First-principles data

According to transition-state theory on rev-vdW-DF2//r2SCAN+rVV10, the reaction MoCl5 → MoCl4* + Cl* at a full inhibitor layer of 1-octanethiol (bound by OctSH → C8H17S* + ½ H2; 6.1 per nm²) on bare W(110) (1.48 nm² cell, gas at 10 Pa) (remark: not checked against measurements; from a constrained structure, not a true saddle; the adsorbed precursor is ionized, so this holds only at about one per cell; the top may be a constrained point on the way into the layer; with estimated vibrations) has a log10 of the first-order rate constant for reaction of the adsorbed species, in s⁻¹, at 400 °C of -28.1.
According to transition-state theory on rev-vdW-DF2//r2SCAN+rVV10, the reaction HfCl4 → HfCl3* + Cl* at a full inhibitor layer of p-toluidine (bound by toluidine → C7H8N* + ½ H2; 4.0 per nm²) on clean copper (111) surface (1.48 nm² periodic slab, gas held at 10 Pa) (remark: not checked against measurements; from a constrained structure, not a true saddle; the inhibitors move aside, over an unknown barrier; the top may be a constrained point on the way into the layer; with estimated vibrations) has a log10 of the first-order rate constant for reaction of the adsorbed species, in s⁻¹, at 250 °C of 1.8.